DFT results

Within DFT-r2SCAN, a near-interface N dangling bond back-bonded to two Si for Si₃N₄ on Si(001) (0.1 Å into the Si from interface 2, total charge +1, reaction: N-H → bare N + H in a nearby bond) (remark: one path at one site in one model; the products have a lower arrangement; a carrier stays in the bands, so the reacting atoms have another charge; only H's modes are counted; not checked against measurements) is found to have a ΔZPE of the forward barrier for H of -0.147 eV, a ZPE correction to Ea,fwd with D in place of H of -0.104 eV, a zero-point vibrational energy correction to the reverse activation barrier, ordinary hydrogen (¹H) of -0.038 eV, a zero-point correction to the reverse barrier with deuterium of -0.027 eV, a zero-point energy correction to the reaction energy, with hydrogen of -0.109 eV and a ΔZPE of reaction for D of -0.077 eV. the gas-phase reaction CH3CHCHN(CH3)CH3 → CH3N(CH3)CHCHCH2 + H was studied in a collision-limit estimate on CCSD(T)//PBE0-D3(BJ) with Lindemann falloff (remark: not checked against measurements), where its log₁₀ kub (s⁻¹), upper bound at T = 300 °C and p(N₂) = 100 Pa equals -15.5. Within PBEsol ΔSCF on HSE06 geometries, a Si atom (bonded to 3 N at 1.73 to 2.10 Å and 1 Ga at 2.52 Å; 2.5 Å from the defect's centre; 1.7 Å into the amorphous Si3N4 from the interface at the Ga face (0001) of GaN) at a Ga dangling bond (backed by three N) (charge -1; 0.5 Å into the GaN from the interface at the Ga face (0001) of GaN) in a stack of GaN/Si₃N₄ heterostructure formed on the polar surfaces of GaN (remark: atoms' shifts narrowly missed their lab check; one small model of the interface; the defect has rebonded away from its first site; the frozen core made Si's shifts 12% too large in test molecules) is found to have a Si 2p core-level shift (CLS) referenced to the same atom in the defect-free cell of -1.31 eV, a Si 2p chemical shift due to initial-state effects, relative to the same atom in the defect-free system of -0.98 eV and a final-state relaxation contribution to the Si 2p BE shift vs. the same atom with no defect of -0.33 eV. Zn-Ti co-doped wurtzite Al₀.₆₇Sc₀.₃₃N with 2.08% Zn and 2.08% Ti on the cation sites (unstressed, disorder represented by a single Al₃₀Sc₁₆TiZnN₄₈ quasirandom cell) was studied in r2SCAN+rVV10, where its effective number of nearest neighbors of Al equals 4.0, its d_mean(Al), bond length equals 1.906 angstrom, its effective number of nearest neighbors of Sc equals 4.0, its d_mean(Sc), bond length equals 2.075 angstrom, its effective number of nearest neighbors of Zn equals 4.0 and its d_mean(Zn), bond length equals 2.040 angstrom. tetragonal ZrO₂ (P42/nmc) with Si on 6.25% of cation sites in a layer-by-layer filling of adjacent cation planes normal to the polar phase's b axis (σ = 0, Zr₃₀Si₂O₆₄ supercell) was studied in DFT-r2SCAN (remark: the same calculation in r2SCAN+rVV10 missed its lab check), where its average clamped static dielectric constant equals 40.1, its smallest eigenvalue of the static εr tensor at zero strain change equals 21.8, its ε2^S (static, ε1^S ≤ ε2^S ≤ ε3^S, principal values) equals 44.1 and its largest principal static relative permittivity ε^S equals 54.3. Within LAK on r2SCAN geometries, an O atom (bonded to 1 In, 1 Ga and 1 Zn; 2.85 Å from the defect) at an O vacancy holding one H (charge +1; as H on metal; the missing O was bonded to 1 In, 1 Ga and 1 Zn; nearest metals Zn at 1.9 Å, Ga at 2.0 Å, In at 2.2 Å, Ga at 2.6 Å and Ga at 2.9 Å) in am-InGaZnO₄ (remark: such values missed their lab check; a learned potential made the glass) is found to have a ¹⁷O C_Q of 4.79 MHz. The reaction N-H* + N-Hf(NH2)3* → (N)2Hf(NH2)2* + NH3 (condensation; following N-H* + HfCl4 → N-HfCl3* + HCl and then N-HfCl3* + NH3 → N-HfCl2(NH2)* + HCl and then N-HfCl2(NH2)* + NH3 → N-HfCl(NH2)2* + HCl and then N-HfCl(NH2)2* + NH3 → N-Hf(NH2)3* + HCl; the grafted Hf is bonded to one NH and one NH2 of the surface) on AlN(101̄0) with NH₂ on every surface Al and H on every surface N, one per atom (0.93 nm² simulation cell) was studied in r2SCAN+rVV10, where its qB(reacting H, TS) equals 0.49 e and its qB(reacting Hf, TS) equals 2.53 e. Within HSE06 on r2SCAN+rVV10 geometries, a free-standing (010) slab of monoclinic (P21/c) ZrO₂ with 6 cation layers (with 3 adsorbed H₂O per face in a 27 Å² surface unit cell) (remark: this method missed its lab check; some molecules are loosely bound and turn easily; sensitive to the arrangement of H; the k-mesh can miss a band edge) is found to have an ionization energy from the bulk VBM averaged over both surfaces of 6.53 eV. the gas-phase oxidative addition Rh(hfac)(CO)2 + SiH4 → RhH(SiH3)(hfac)(CO)2 (hfac: hexafluoroacetylacetonate) was studied in transition-state theory with Eckart tunneling on r2SCAN-D4//ωB97X-D3(BJ) (remark: the same calculation in ωB97M-V missed its lab check on rates; may be far slower at low pressure), where its log₁₀ of the rate coefficient in cm³ molecule⁻¹ s⁻¹ at 100 °C in the high-pressure limit equals -19.1, its log₁₀ of the rate coefficient in cm³ molecule⁻¹ s⁻¹ at 200 °C in the high-pressure limit equals -17.8, its log₁₀ of the rate coefficient in cm³ molecule⁻¹ s⁻¹ at 300 °C in the high-pressure limit equals -16.9 and its log₁₀ of the rate coefficient in cm³ molecule⁻¹ s⁻¹ at 400 °C in the high-pressure limit equals -16.3. Within HSE06-D3//r2SCAN+rVV10, atomic N adsorbed on α-cristobalite SiO2(101) with 2.4 OSiMe3 and 2.4 OH per nm² (surface coverage 0.61 /nm²) (remark: not checked against measurements; one of several forms of this termination; at best metastable, as a reacted form is lower in r2SCAN+rVV10) is found to have an adsorption energy E_ads (negative = exothermic) of -0.10 eV and an E_ads (vs. ½ N₂) of 4.80 eV. a free pair of neutral iron and iodine atoms (lowest electronic state found, head-on collision, vs. center-of-mass energy) was studied in scalar-relativistic LDA (remark: not checked against measurements), where its apsis of the collision at 1 eV equals 1.779 angstrom, its apsis of the collision at 3 eV equals 1.710 angstrom, its apsis of the collision at 10 eV equals 1.563 angstrom, its apsis of the collision at 30 eV equals 1.362 angstrom, its apsis of the collision at 100 eV equals 1.097 angstrom and its apsis of the collision at 300 eV equals 0.862 angstrom. the gas-phase reaction VMe4 + H2O → VMe3(OH) + CH4 was studied in r2SCAN-D4//PBE0-D3(BJ) (remark: not checked against measurements; the barrier from the reactants' complex may be much higher), where its enthalpy of activation, ΔH‡, at T = 298 K for a single step, with separated reactants as the zero of enthalpy equals 12.8 kJ/mol. Within rev-vdW-DF2, atomic Cl adsorbed on N-terminated ε-TaN(10-11) (remark: this method missed its lab check on binding energies) is found to have a ΔG_ads (harmonic approximation, 200 °C, 10 Pa) of -3.77 eV, a ΔG_ads (harmonic approximation, 300 °C, 10 Pa) of -3.57 eV and a ΔG_ads (harmonic approximation, 400 °C, 10 Pa) of -3.37 eV. A Sn-vacancy complex (Sn_Si–Vac_Si) in c-Si (N↑ − N↓ equivalent to 1 μB at q = +1 and 2 μB at q = 0) was studied in DD-r2SCAN (remark: it has rearranged away from the named sites; the spin is unsure; such values missed their lab check), where its E_rel (q = +1, from the q = 0 geometry) equals 0.03 eV, its Huang–Rhys factor S for relaxation in charge state +1 from the geometry of charge state 0 equals 1.0, its effective phonon energy at charge +1, +1/0 configuration coordinate equals 25 meV, its E_rel (q = 0, from the q = +1 geometry) equals 0.03 eV, its Huang–Rhys factor S for relaxation in charge state 0 from the geometry of charge state +1 equals 1.1 and its effective phonon energy at charge 0, +1/0 configuration coordinate equals 27 meV. Within r2SCAN+rVV10, the etch step *WF4 + *F → WF5(g) (the W is an adatom, and takes F from the terrace) on W(110) with 3.5 F per nm² on its terrace (1.13 nm² cell) (remark: not checked against measurements; the reference surface isn't in its lowest form; the surface rearranged as it relaxed) is found to have an activation energy barrier of 0.88 eV and an ETS − E_intermediate for the reverse step of 0.16 eV. a free-standing (001) slab of polar orthorhombic (Pca21) HfO₂ with 6 cation layers (polar axis ∥ c, bare, relaxed in-plane cell, as-cut areas, +/− faces defined by as-cut P) was studied in r2SCAN+rVV10 (remark: not checked against measurements; the film left that phase as it relaxed, and what it became depends on the search), where its average nearest-neighbour bond length in cation plane 1 starting from the polarisation's positive face equals 2.045 angstrom, its average nearest-neighbour bond length in cation plane 2 starting from the polarisation's positive face equals 2.103 angstrom, its average nearest-neighbour bond length in cation plane 3 starting from the polarisation's positive face equals 2.107 angstrom, its average nearest-neighbour bond length in cation plane 4 starting from the polarisation's positive face equals 2.107 angstrom, its average nearest-neighbour bond length in cation plane 5 starting from the polarisation's positive face equals 2.103 angstrom and its average nearest-neighbour bond length in cation plane 6 starting from the polarisation's positive face equals 2.045 angstrom. Within PBEsol (partly with r2SCAN force constants) + T-matrix and Boltzmann transport, a Sn substitutional on B (Sn_B) in BN (space group F4̄3m, no. 216) (defects of charge +1, ignoring scattering from mobile carriers) (remark: the same calculation in r2SCAN missed its lab check on dopants that give free carriers; the defect's scattering is probably a little low; from a small supercell, whose images affect the defect strongly) is found to have a lattice thermal conductivity κL (300 K, 1e17 defects/cm³) of 861 W m⁻¹ K⁻¹, a lattice component of the thermal conductivity at 300 K with 1 × 10¹⁸ defects per cm³ of 821 W m⁻¹ K⁻¹, a phonon thermal conductivity at 300 K and a defect density of 1 × 10¹⁹ cm⁻³ of 665 W m⁻¹ K⁻¹, a lattice contribution to the thermal conductivity at 300 K with 1 × 10²⁰ defects per cm³ of 312 W m⁻¹ K⁻¹ and a kL (300 K, defect conc. 1e21 cm⁻³) of 78.4 W m⁻¹ K⁻¹. the intermediate in the aqueous cleavage of the Si-O bond of Si(CH3)2-O in the ring Si(CH3)2O(SiH2O)2 (a cluster model of a low-k organosilicate) by HF (3 further explicit waters, etchant at 1 mol/L, associative path; at this point: adduct) was studied in ωB97M-V/SMD//B3LYP-D4, where its Wiberg bond order (WBO) of the silicon–oxygen bond to the leaving group equals 0.41, its intrinsic atomic orbital partial charge on the central silicon atom equals 1.68 e, its charge of the departing O atom in the intrinsic atomic orbital basis equals -1.02 e and its Si–F Wiberg index for the newly created bond equals 0.45. polar orthorhombic (Pca21) ZrO2 with Ce on 6.25% of the cation sites ((001) film at +1% biaxial strain, one quasi-random Zr30Ce2O64 cell, single domain, axis 1 the long one and 3 along the polarization as counted from fluorite) was studied in DFT (LDA) (remark: not checked against measurements), where its elastic tensor component C44 equals 82 GPa, its elastic tensor component C55 equals 82 GPa and its elastic tensor component C66 equals 114 GPa. the gas-phase dissociative ionization e⁻ + Ru(PhEt)(chd) → Ru(PhEt) + chd⁺ + 2 e⁻ (PhEt: ethylbenzene, chd: 1,3-cyclohexadiene) was studied in r2SCAN-D4//ωB97X-D3(BJ) (remark: not checked against measurements; the double hybrid and the other functionals disagree), where its Eth (thermochemical, 0 K) equals 11.47 eV. Within a mean-field microkinetic model on rev-vdW-DF2 (worse than guessing on published processes), thermal atomic layer deposition of CoSi on the Co/Si-terminated CoSi(100) surface with CoCl₂(tmeda), SiH₄ and H₂ dosed in that order (doses: 10 Pa for 2 s then 100 Pa for 10 s then 100 Pa for 10 s, with 5 s purges, tmeda: tetramethylethylenediamine) (remark: this model missed its lab check; growth from the precursor alone may be false; the precursor already loosens a ligand as it lands; the model has no sink for the precursor's carbon, so any that stays limits growth; some by-products' volatility is assumed; self-limited growth, off the film's composition) is found to have a net areal density of Co atoms added per cycle at 100 °C of 0.30 atoms/nm², a net areal density of Si atoms added per cycle at 100 °C of 0.60 atoms/nm², a net areal density of Co atoms added per cycle at 200 °C of 9.1 atoms/nm² and a net areal density of Si atoms added per cycle at 200 °C of 18 atoms/nm². the gas-phase dissociation MoO2Cl(NEt2) → MoOCl(NEt2) + O was studied in PBE0-D3(BJ)//ωB97X-D3(BJ) (remark: not checked against measurements; a ground state's spin is unsure), where its bond dissociation energy at 0 K equals 6.34 eV. Within DFT-r2SCAN, Rh diffusion via vacancies in NiAl (space group Pm3̄m, no. 221) (substitutional on the Al site, paired with V_Al) is found to have a net atomic charge of Rh from Bader analysis, lowest-energy state of -1.20 e, a μ(Rh) in the lowest-energy state of 0.0 μB, a ΔV_rel (ground state) of -6.3 Å3, a minimum Rh-Ni distance in the ground state of 2.57 angstrom and a minimum Rh-Al distance in the ground state of 2.60 angstrom. Within ωB97M-V//PBE0-D3(BJ), gaseous Co(Me-amd)2 (Me-amd: N,N'-dimethylacetamidinato) (remark: a ground state's spin is unsure) is found to have an energy of the doublet relative to the quartet of 27.8 kJ/mol.